DFT results

third transition state in the aqueous cleavage of the Ge-Si bond of Ge(OH)2-Si on an edge of a ten-atom cage cut from silicon and capped with H, as on a (100) face, with Si elsewhere (a cluster model of SiGe) by HF2⁻, 3 further explicit waters, etchant at 1 mol/L, associative path; at this point: 3 H transfers; ωB97M-V/SMD//B3LYP-D4; intrinsic atomic orbital charge on the central Ge: 1.37 e; intrinsic atomic orbital charge on the leaving Si: -0.16 e
second intermediate in the aqueous oxidation of the Ge-Ge bond of Ge(OH)F2-GeH3 (a cluster model of germanium) by H2O2, 3 further explicit waters, etchant at 1 mol/L, multistep oxidation; at this point: with the bond broken and nothing in its place; ωB97M-V/SMD//B3LYP-D4; intrinsic atomic orbital charge on the central Ge: 0.99 e; intrinsic atomic orbital charge on the leaving Ge: 0.83 e
second intermediate in the aqueous cleavage of the Ge-Ge bond of Ge(OH)2-Ge on an edge of a ten-atom cage cut from germanium and capped with H, as on a (100) face (a cluster model of germanium) by F⁻, 3 further explicit waters, etchant at 1 mol/L, associative path; at this point: with the bond broken and a new group on the center; ωB97M-V/SMD//B3LYP-D4; intrinsic atomic orbital charge on the central Ge: 1.38 e; intrinsic atomic orbital charge on the leaving Ge: -0.39 e; Ge-F Wiberg bond order (new bond): 0.60